Calculated properties

We ran PBE0-D3(BJ)//ωB97X-D3(BJ) on the gas-phase dissociative electron attachment e⁻ + TiCl(OMe)3 → TiCl(OMe)2⁻ + OCH3 (remark: not checked against measurements; a ground state's spin is unsure) and found that its thermochemical threshold at 0 K is 3.25 eV.

When CCHCHCHCCHO on the (211) surface of iridium is calculated with optB88-vdW//rev-vdW-DF2 (remark: the same calculation in rev-vdW-DF2 missed its lab check), the energy of formation from CH4(g), H2O(g) and H2(g) is 5.73 eV.

We ran scalar-relativistic PBE0 on the isolated neutral Se–Rh diatomic system (head-on approach along the lowest potential curve found, at the stated c.m. energy) (remark: not checked against measurements) and found that its distance of closest approach r0 at E = 1000 eV is 0.636 angstrom and its distance of closest approach r0 at E = 3000 eV is 0.4591 angstrom.

We ran hybrid DFT (HSE06) on a substitutional chlorine impurity (Cl_O) in an amorphous oxide of In and Zn in the atomic ratio 1:3 (EF = EC, relative to ½Cl2 and ½O2, O site bonded in the pristine host to Zn at 1.97, 1.99 and 2.06 Å and In at 2.22 Å) (remark: a learned potential made the glass; not checked against measurements; one site in one model) and found that its E_f (q = +1) is 1.13 eV and its E_f (q = -1) is 4.12 eV.

When EtSH adsorbed on Si(100)-(2×1), with one OH and one H on each dimer, and every OH on the same side of the row (coverage 0.85 per nm², intact) is calculated with RPA+rSE@PBEsol//r2SCAN+rVV10 (remark: not checked against measurements), the adsorbate binding energy Eb (more negative = stronger binding) is -0.55 eV.

When Al(CH3)2* + MoO2F2* → Al(CH3)2F* + MoO2F* on Mo(110) is calculated with optB88-vdW//rev-vdW-DF2 (remark: the same calculation in rev-vdW-DF2 missed its lab check; only an estimate, as no saddle converged), the activation barrier with respect to the separately adsorbed reactants is 0.39 eV.

We ran r2SCAN + transition-state theory with a kT/h prefactor on non-defect Hf-O bond near the interface of a-In2O3 covered by a-HfO2 (1.5 Å into the amorphous HfO2 from interface 2, total charge 0, reaction: among the atoms of Hf-O + H2, a step that breaks In-O, In-O, In-O, In-O, In-O, O-Hf and H-H and forms In-O, In-O, In-O, In-O, In-O, In-O, In-O, O-H and O-H) (remark: one path at one site in one model; a more direct path may be much lower; an end point may not be fully relaxed; may include a change elsewhere in the stack; more than one step, with one saddle converged; not checked against measurements) and found that its log10 of the forward rate constant (s⁻¹) from the ZPE-corrected barrier at 125 °C is 0.7 and its log10 of the forward rate constant (s⁻¹) from the ZPE-corrected barrier at 400 °C is 5.9.

We ran harmonic transition-state theory on r2SCAN+rVV10//rev-vdW-DF2 on NH3* + F* -> NH2* + HF* on Ni/Si-terminated NiSi (111) (remark: the same calculation in rev-vdW-DF2 missed its lab check on barriers) and found that its base-10 logarithm of the per-site forward rate constant in s⁻¹ at 200 °C and unit coverages is -5.0, its base-10 logarithm of the per-site forward rate constant in s⁻¹ at 300 °C and unit coverages is -2.0 and its base-10 logarithm of the per-site forward rate constant in s⁻¹ at 400 °C and unit coverages is 0.1.